Calculated properties

Calculations on Co substituting for Pd in PdSn5 (Fmmm) (1 in 4) with HSEsol yield a DOS within ~0.4 eV of E_F of 0.424 states/eV per atom.

Calculations on N substituting for S (6-fold site) in Sr3MgY3S8 (R-3m) (1 in 16) with SG4 yield a DOS within ~0.4 eV of E_F of 0.137 states/eV per atom.

Calculations on orthorhombic BrNb₂₄Te₇ (Pmmm) (middle one of the dopant pairs) with GGA-PBEsol yield a DOS within ~0.4 eV of E_F of 0.545 states/eV per atom.

Calculations on monoclinic S₆Sc₅Y (C2/m) with BEEF-vdW yield a DOS within ~0.4 eV of E_F of 0.565 states/eV per atom.

With GGA-PBEsol, we obtain for tetragonal Ca₂GaP₃Pt₇ (I4̄m2) a DOS within ~0.4 eV of E_F of 0.346 states/eV per atom.

With HSE06, we obtain for Ir_Al in B20 AlPd (1 in every 16 substituted) a DOS within ~0.4 eV of E_F of 0.314 states/eV per atom.

Calculations on Co_Cu in orthorhombic BaCu₂Ga₅ (Immm) (1 in every 8 substituted) with r²SCAN yield a DOS within ~0.4 eV of E_F of 0.323 states/eV per atom.

Calculations on NiAl7 (Fm-3m) with LDA yield a DOS within ~0.4 eV of E_F of 0.426 states/eV per atom.

Calculations on tetragonal Co₂SnU₂ (P4/mbm) with rVV10 yield a DOS within ~0.4 eV of E_F of 1.965 states/eV per atom, a spin polarisation of the electronic states near the Fermi level of 51.06 % and a maximum site-projected spin moment of 1.003 μB.

Calculations on Ti12Al2SnPb (P3m1) with r²SCAN yield a DOS within ~0.4 eV of E_F of 0.989 states/eV per atom and an E_mix (ref. Ti₆AlSn and Ti₆AlPb, both P3̄m1) of 0.626 meV/atom.

Calculations on Sr4MgZn3 (Pmm2) with BEEF-vdW yield a DOS within ~0.4 eV of E_F of 0.920 states/eV per atom.

Calculations on Al_Hf (10-fold site) in tetragonal Hf₃Te₂ (I4/mmm) (16.7% Al doping) with rVV10 yield a DOS within ~0.4 eV of E_F of 0.627 states/eV per atom.